r²SCAN on r²SCAN+rVV10 geometries run on clean (-111) face of HfO2 in the monoclinic phase, Si atom (in Cl3Si; bonded to 3 Cl, and to O of the surface) of the adsorbed product of the step SiCl4 → SiCl3* + Cl*, adsorbed at an areal density of 0.76/nm² (remark: the product may have lower forms) finished: Bader charge on Si in the ground state = 2.98 e, Bader charge of Si with the core hole (hole charge included) = 2.62 e, adsorbate Bader electron gain in the core-hole state (overstates charge transfer) = 0.30
HSE06 on r²SCAN geometries run on amorphous In-Ga-Zn oxide (In:Ga:Zn = 1:2:1), O atom (bonded to 1 In and 2 Ga at 1.84 to 2.15 Å), defect-free, quenched sample 6 (remark: such values missed their lab check; a learned potential made the glass) finished: ¹⁷O quadrupole coupling C_Q (eQV_zz/h) = 4.36 MHz
r²SCAN + T-matrix and Boltzmann transport run on 3C-SiC [F-43m], interstitial Pt, charge +2, no free-carrier scattering, 1e20 defects/cm³ (remark: this method missed its lab check on dopants that give free carriers; the defect's scattering is probably a little low; may not be converged in the phonon mesh) finished: lattice thermal conductivity κ_L at 300 K with the defect modeled as a massless force-constant perturbation = 246 W m-1 K-1
PBEsol run on Co diffusion along the (21-31) twin boundary in hcp Ru (remark: the same calculation in r2SCAN missed its lab check) finished: relative energy of substitutional Co, referenced to the most stable Co state there = 0.00 eV, energy difference between the substitutional Co–vacancy pair on Ru sites and the most stable state of Co there = 1.66 eV, ΔE_int for Co (interstitial or interstitialcy, relative to the most stable Co state there) = 0.87 eV
r2SCAN run on amorphous In-Zn-O with In:Zn = 1:1, O atom (bonded to 1 In and 3 Zn; 3.28 Å from the defect) at an O vacancy holding one H (charge +1; as H on metal; the missing O was bonded to 1 In and 2 Zn; nearest metals Zn at 1.7 Å, Zn at 1.9 Å, In at 2.2 Å, Zn at 3.3 Å and Zn at 3.5 Å) (remark: not checked against measurements; a learned potential made the glass; without the cell's charged background, about 0.2 eV higher per unit of positive charge; with the core hole its sign may differ) finished: initial-state oxygen 1s core-electron binding energy minus its mean value in the film without defects = 0.22 eV, defect-induced initial-state shift in the O 1s binding energy of the same atom = 0.12 eV
r2SCAN run on gallium nitride GaN [P63mc], cleavage along a (10-10) plane doped with Al at Ga sites, wurtzite, 1.51 Al atoms/nm² (1 per 4 primitive surface cells), charge-neutral supercell, cleaved across an interlayer spacing of 1.84 Å, both faces terminated by Ga and N finished: unrelaxed cleavage energy at full separation = 4.891 J m-2
r²SCAN on HSE06 geometries run on zircon (ZrSiO4), La_Zr, charge +1, spin 1, about C1 symmetry, nucleus: O with 1 Si at 1.65 Å and 1 Zr at 2.11 Å, with the most spin (remark: the defect's images may have set the spin's place) finished: ¹⁷O quadrupole coupling constant = -7.64 MHz, spin density integrated over the atom's Voronoi cell = 0.489 electrons
rev-vdW-DF2//r²SCAN+rVV10 run on clean Si(111)-2×2 with adatoms, reaction SiCl4(g) → SiCl3* + Cl* (dissociative adsorption; SiCl3 goes to the Si rest atom and Cl to the Si adatom) at an adatom and the nearest rest atom (bare Si and bare Si), 1.54 nm² cell (remark: not checked against measurements) finished: reactant adsorption energy (negative if bound) = -0.54 eV, reaction energy ΔE_r with respect to the isolated reactants = -2.28 eV
PBEsol (partly with r²SCAN force constants) + T-matrix and Boltzmann transport run on corundum-type Ga2O3, N_O, defect charge +5, off-center N resembling an interstitial next to a vacancy, scattering by free carriers excluded, 1e20 defects per cm³ (remark: the same calculation in r2SCAN missed its lab check on dopants that give free carriers; the defect's scattering is probably a little low) finished: average phonon-defect relaxation rate 1/τ at 1.5 THz, force-constant change only = 24 ns⁻¹, average phonon-defect relaxation rate 1/τ at 2 THz, force-constant change only = 95 ns⁻¹, average phonon-defect relaxation rate 1/τ at 3 THz, force-constant change only = 390 ns⁻¹, average phonon-defect relaxation rate 1/τ at 4 THz, force-constant change only = 240 ns⁻¹, average phonon-defect relaxation rate 1/τ at 6 THz, force-constant change only = 250 ns⁻¹, average phonon-defect relaxation rate 1/τ at 8 THz, force-constant change only = 270 ns⁻¹
r²SCAN+rVV10 run on polar orthorhombic (Pca21) Hf0.5Zr0.5O2, clamped to the polar phase's (011) plane at +3% biaxial strain, in its own lowest orientation, one quasi-random Hf16Zr16O64 cell (remark: not checked against measurements) finished: calculated band gap = 4.54 eV
ωB97M-V/SMD//B3LYP-D4 with 12 explicit outer waters and a learned potential's vibrations run on the aqueous conversion of [Zr(C3H6NO3)(OH)3(H2O)2] (capped octahedral, singlet, ligand bound by 1 amine N and 1 carboxyl O, protonated at alcohol O) to [Zr(C3H6NO3)(OH)3(H2O)] (octahedral, singlet, ligand bound by 1 amine N and 1 carboxyl O, protonated at alcohol O), balanced by liquid water; ligand, in any protonation state: L-serinate (remark: not checked against measurements; unsure by about 10 kJ/mol) finished: standard ΔG at 25 °C = 6.0 kJ/mol
RPBE//r²SCAN+rVV10 run on (0001) surface of β-Si3N4 covered with NH2 (6.0 nm⁻²) and NH (6.0 nm⁻²), reaction N-Ta(NH2)2(NMe2)2* + NH3 → N-Ta(NH2)3(NMe2)* + HNMe2 (co-reactant's ligand exchange; following N-H* + Ta(NMe2)5 → N-Ta(NMe2)4* + HNMe2 and then N-Ta(NMe2)4* + NH3 → N-Ta(NH2)(NMe2)3* + HNMe2 and then N-Ta(NH2)(NMe2)3* + NH3 → N-Ta(NH2)2(NMe2)2* + HNMe2; the grafted Ta is bonded to one NH of the surface), simulation box cross-sectional area: 1.50 nm2 (remark: not checked against measurements) finished: reactant adsorption energy (negative if bound) = -0.06 eV, overall reaction energy ΔE (isolated reactants → isolated products) = -0.31 eV, reaction energy ΔE from non-interacting reactants to adsorbed products, desorption not included = 0.94 eV
HISS run on vacant N site near the interface of Si3N4 on both polar faces of GaN, 1.2 Å inside the a-Si3N4 layer, measured from interface 1 with the Ga-face (0001) of GaN (remark: one site in one model; a metastable level in HSE06; the glass itself may hold the carrier; the same calculation in HSE06 missed its lab check) finished: Fermi level position above the GaN VBM where the stable charge state changes between +2 and +1 = 0.92 eV
LAK on r²SCAN geometries run on amorphous Ga-Zn-O with Ga:Zn = 2:1, O atom (bonded to 2 Ga and 1 Zn; 2.18 Å from the defect) at interstitial H (charge -1; as a hydroxyl; nearest metals Ga at 2.4 Å, Zn at 2.5 Å, Zn at 2.7 Å, Ga at 3.2 Å and Ga at 3.2 Å) (remark: such values missed their lab check; a learned potential made the glass; metals trap two of the electrons) finished: ¹⁷O quadrupole coupling C_Q (eQV_zz/h) = 3.84 MHz
PBE0-D3(BJ)//ωB97X-D3(BJ) run on gas-phase dissociative ionization e⁻ + Me2S → SMe⁺ (rearranged) + CH3 + 2 e⁻, parent molecule: dimethyl sulfide (remark: not checked against measurements) finished: reaction threshold energy from thermochemistry at 0 K = 11.04 eV
HSE06 run on MgO [Fm-3m], Nb on Mg's site, charge 0, spin 3/2, about Oh symmetry, nucleus: Nb with 6 O at 2.21 Å, part of the defect and with the most spin finished: spin density integrated over the atom's Voronoi cell = 2.197 electrons, atomic s spin population ρ_s (PAW sphere) = 0.014 electrons, N_p↑ − N_p↓ in the atom's PAW sphere = 0.014 electrons, atomic d spin population ρ_d (PAW sphere) = 2.088 electrons
RPBE on rescaled rev-vdW-DF2 geometries run on single Rh-for-Al substitution 2.1 Å under the mixed Al–Co termination of CoAl(110) (remark: the same calculation in rev-vdW-DF2 missed its lab check on pure metals) finished: substitution energy E_sub (Rh on the Al site, elemental solid reference states) = 1.86 eV, energy of segregation from the corresponding site 4.1 Å deep to this site (negative if favorable) = -0.21 eV
ωB97M-V/C-PCM//B3LYP-D4 run on the aqueous cleavage of the Si-O bond of SiF3-OSn(OH)3 (a cluster model of a silicate of Sn) by HF with H3O⁺, 3 further explicit waters, etchant at 1 mol/L, its parts already together, associative path (remark: this method missed its lab check; includes the metal's uptake of water; the metal may hold too few waters; forms with a further bridge, which can be much lower, were left out) finished: Gibbs free energy of the third intermediate (adduct) relative to the separated reactants at 25 °C = -64.3 kJ/mol, G_rel of TS4 (Si-O scission, H transfer, T = 25 °C, isolated reactants as zero) = -34.8 kJ/mol, ΔG_PC relative to isolated reactants (T = 25 °C) = -44.2 kJ/mol
r2SCAN run on AlN with dual cation substitution by Zn (16.7%) and Hf (16.7%) in the layered-hexagonal (h-BN-type) phase, layers held planar, epitaxially strained to the (0001) plane of the wurtzite phase at -3% biaxial strain, single Al32Zn8Hf8N48 SQS (remark: not checked against measurements) finished: ΔE relative to the wurtzite film = 517.5 meV per formula unit
HSE06 ΔSCF on r²SCAN+rVV10 geometries run on (2×1)-reconstructed Ge(100) surface with one Ge–OH and one Ge–H per dimer, all Ge–OH on the same side of the row, surface O atom (bonded to H, and to B of the adsorbate; donating an H bond to O; 0.5 Å above the adsorbate-free surface's top heavy atom) beside reacted BCl3 (split into BCl2HO (with OH from the slab, with no bond to the surface) and Cl (on Ge)), adsorbed at an areal density of 0.78/nm² (remark: its lab check passed, but had no case like this; other products may be lower) finished: E_B(O 1s) (adsorbate-free surface E_vac = 0, calibrated to one experimental line) = 536.97 eV
HSE06 on r²SCAN geometries run on amorphous In-Zn-O with In:Zn = 2:1, In atom (neighbours O at 2.09, 2.16 and 2.18 Å; H at 1.87 Å; nearest metal In at 3.26 Å; 1.87 Å from the defect) at an O vacancy with one H 3.3 Å away (charge 0; as H on metal; the missing O was bonded to 1 In and 2 Zn; the metals nearest to the vacant site are In at 2.0 Å, In at 2.0 Å, In at 2.6 Å, In at 2.7 Å and In at 3.8 Å) (remark: not checked against measurements; a learned potential made the glass; it may ionize in a larger cell; this method's Ga and In couplings were 30 to 70% too small in two measured radicals; the isotropic part lacks core polarization; this form is never the stable one in HSE06) finished: ¹¹⁵In hyperfine tensor average (A_xx + A_yy + A_zz)/3 = 1403 MHz, smallest-magnitude principal value of the ¹¹⁵In hyperfine tensor = 1345 MHz, principal value of A(¹¹⁵In) with the second-largest magnitude = 1349 MHz, ¹¹⁵In HFCC (largest-magnitude principal component) = 1516 MHz
HSE06-D3(BJ)//r²SCAN+rVV10 run on (100) surface of β-ZrF4 with one ZrF4 unit added, ligand transfer F* + AlCl(CH3)2 → Cl* + AlF(CH3)2, which hands Cl to the added Zr atom (originally bonded to 6 F), periodic surface cell, 1.54 nm² in area (remark: r2SCAN+rVV10 missed its lab check on barriers; a higher saddle may lie on the way; a lower path may exist; the saddle may be that of another motion) finished: E_a from the adsorbed state = 0.43 eV, transition-state energy relative to the separated reactants = -1.21 eV, reverse barrier height referenced to the adsorbed products = 0.52 eV, overall energy barrier, desorption included (largest energy rise from any state to any later state) = 1.89 eV
PBEsol ΔSCF on r²SCAN+rVV10 geometries run on (111) surface of TiN with a full oxygen overlayer where the next nitrogen layer would lie and hydrogen on every third oxygen atom, C atom (in C12H35HfN4; bonded to 2 H, N and C; one of 4 alike) of reacted Hf(NEtMe)4 (turned into C12H35HfN4 (with H3 from the slab, on O)), adsorbed at an areal density of 0.62/nm² (remark: not checked against measurements; an idealized termination; other products may be lower; the hole is probably overscreened in this small cell) finished: core-level C 1s binding-energy shift (relative to C bonded to 2 H, N and C in gaseous Hf(NEtMe)4, after adding the adsorbate-free surface's work function) = -0.09 eV
r²SCAN ΔSCF on HSE06 geometries run on SiO2/Si(001) under 1.5% biaxial compressive strain, Si atom (bonded to 3 Si at 2.34 to 2.40 Å; 3.5 Å from the defect's centre; 7.6 Å into the Si from the interface) at a Si vacancy (charge -1; spin moment 1 μB; 7.7 Å into the Si from the interface) in a stack (remark: atoms' shifts narrowly missed their lab check; one small model of the interface; the mean of any spin-split line; the frozen core made Si's shifts 12% too large in test molecules; not converged with the cell's size) finished: Si 2p binding energy minus its mean over interior atoms of the silicon without the defect = -0.73 eV
r²SCAN ΔSCF run on indium gallium zinc oxide InGaZnO4 [P2/m], Sb_Ga, Ga and Zn ordered in rows, charge 0, atom: O with 1 Sb at 2.02 Å, 2 Zn at 2.02 Å and 1 Ga at 2.30 Å, 2.0 Å from the defect (remark: such values missed their lab check) finished: ΔE_B(O 1s) relative to the same site in the perfect lattice = 0.06 eV, O 1s core-level shift with respect to the site-averaged pristine bulk value = 0.14 eV, initial-state contribution to the O 1s core-level shift relative to the same site in the perfect crystal = 0.37 eV, final-state relaxation contribution to the O 1s BE shift from the perfect-lattice value at the same site = -0.31 eV
optB88-vdW on rev-vdW-DF2 geometries run on bare Pd(111), ordered monolayer of the amine C12H27N (R-NH2 → RNH2*, R = dodecyl), 3.81 molecules per nm², 1 per cell (remark: this kind of calculation missed its lab check; r2SCAN+rVV10's magnetism here may be an artefact; such changes were mostly too negative; noisy by about 0.05 eV) finished: work function shift ΔΦ on coating = -2.74 eV
r2SCAN run on amorphous mixed oxide of indium, gallium and zinc in the atomic proportions 2:3:1, Ga atom (bonded to 4 O; 2.79 Å from the defect) at an O vacancy holding one H (charge +1; as H on metal; the missing O was bonded to 1 In and 2 Ga; nearest metals Ga at 1.6 Å, In at 2.5 Å, Ga at 2.8 Å, Ga at 2.8 Å and In at 3.2 Å) (remark: not checked against measurements; a learned potential made the glass; includes a lasting rearrangement of the glass; without the cell's charged background, about 0.2 eV higher per unit of positive charge; with the core hole its sign may differ) finished: initial-state gallium 1s core-electron binding energy minus its mean value in the film without defects = 0.10 eV, defect-induced initial-state shift in the Ga 1s binding energy of the same atom = -0.19 eV
r2SCAN run on ZrN [Fm-3m], Sb migration by the vacancy mechanism, on N's site, paired with a vacancy of N, rich limits set by the pure elements or spontaneous vacancies, ignoring other compounds (remark: this method missed its lab check; diffusion in real samples may be far faster) finished: activation energy of diffusion with equilibrium vacancies, Zr-rich = 2.91 eV, activation energy of diffusion with equilibrium vacancies, N-rich = 5.13 eV
r²SCAN+rVV10//rev-vdW-DF2 run on breakdown of CH3CH already adsorbed on Si/Ti-terminated Ti5Si3(0001) into CH3* and CH* (remark: not checked against measurements; run without spin, with rev-vdW-DF2's change with spin added; the program warned about an electronic state) finished: energy change of the surface reaction, each species adsorbed on its own = -0.98 eV
LAK on r²SCAN geometries run on amorphous In-Zn-O with In:Zn = 1:5, O atom (bonded to 1 In and 3 Zn; 2.85 Å from the defect) at interstitial H (charge -1; as H on metal; nearest metals Zn at 1.6 Å, Zn at 1.7 Å, Zn at 2.9 Å, Zn at 3.2 Å and Zn at 3.2 Å) (remark: such values missed their lab check; a learned potential made the glass; usually not the lowest form at this charge; includes a lasting rearrangement of the glass) finished: ¹⁷O quadrupole coupling C_Q (eQV_zz/h) = -2.05 MHz
PBEsol run on antipolar orthorhombic (Pbca) ZrO2 with uncompensated vacancies on 3.12% of the O sites, clamped to the polar phase's (001) plane at 0% biaxial strain, in its own lowest orientation, Zr32O62 cell (remark: not checked against measurements) finished: energy referenced to the polar Pca21 film = -13.9 meV per formula unit
DD-RSH-CAM run on hafnium zirconium oxide HfZrO4 [Cmmm], Pd_i (remark: a further charge may be stable; a lower state may be missing; this method missed its lab check) finished: q_max (stable charge states) = 4 e, lowest thermodynamically stable charge state = -2 e